When the reaction thiophene → C4H3S* + H* (by C-H scission) on clean Cu(111) (0.88 nm² supercell, gas pressure 10 Pa) is calculated with transition-state theory on r2SCAN+rVV10 (remark: this method missed its lab check on sticking probabilities), the Arrhenius activation energy of the reaction from the adsorbed state (250 °C) is 1.10 eV, the log10 of the prefactor of the reaction from the adsorbed state in s⁻¹ (250 °C) is 12.6, the log10 of the rate constant of the reaction from the adsorbed state in s⁻¹ (250 °C) is 2.0, the log10 of the reverse rate constant in s⁻¹ (250 °C) is 4.0 and the log10 of the reaction probability per collision (250 °C) is -6.6. We ran transition-state theory on optB88-vdW//r2SCAN+rVV10 on the reaction Ru(tmm)(CO)3 → C7H5O3Ru* + H* (by C-H scission; Ru(tmm)(CO)3 = tricarbonyl(trimethylenemethane)ruthenium) at a full inhibitor layer of isopropanol (bound by iPrOH → C3H7O* + ½ H2; 3.8 per nm²) on clean Ru(0001) (1.57 nm² supercell, gas pressure 10 Pa) (remark: not checked against measurements; with estimated vibrations) and found that its Arrhenius activation energy of the reaction from the adsorbed state (250 °C) is 1.14 eV, its log10 of the rate constant of the reaction from the adsorbed state in s⁻¹ (250 °C) is 1.4, its log10 of the reverse rate constant in s⁻¹ (250 °C) is 5.8 and its log10 of the reaction probability per collision (250 °C) is -11.5. We ran transition-state theory on optB88-vdW//r2SCAN+rVV10 on the reaction O-H* + HfCl4 → O-HfCl3* + HCl at a full inhibitor layer of ethanol (bound by EtOH + OH* → C2H5O* + H2O; 4.1 per nm²), less one molecule per cell, on amorphous TiO2 with 4.1 OH/nm² (1.46 nm² supercell, gas pressure 10 Pa) (remark: not checked against measurements; from a constrained structure, not a true saddle; one patch of a glass that a learned potential made; the products lie above the transition state; with estimated vibrations) and found that its Arrhenius activation energy of the reaction from the adsorbed state (250 °C) is 0.76 eV, its log10 of the rate constant of the reaction from the adsorbed state in s⁻¹ (250 °C) is 5.8 and its log10 of the reaction probability per collision (250 °C) is 0.0. When the reaction O-H* + RuCp2 → O-Ru(C5H5)* + CpH (RuCp2 = bis(cyclopentadienyl)ruthenium) at a full inhibitor layer of acetic acid (bound by AcOH + OH* → C2H3O2* + H2O; 3.4 per nm²) on amorphous SiO2 with 4.1 OH/nm² (1.45 nm² supercell, gas pressure 10 Pa) is calculated with transition-state theory on ωB97M-V//r2SCAN+rVV10 (remark: not checked against measurements; an unconfirmed saddle; one patch of a glass that a learned potential made; the slab has a lower form; with estimated vibrations), the Arrhenius activation energy of the reaction from the adsorbed state (250 °C) is 3.47 eV, the log10 of the rate constant of the reaction from the adsorbed state in s⁻¹ (250 °C) is -21.9, the log10 of the reverse rate constant in s⁻¹ (250 °C) is 4.0 and the log10 of the reaction probability per collision (250 °C) is -32.0.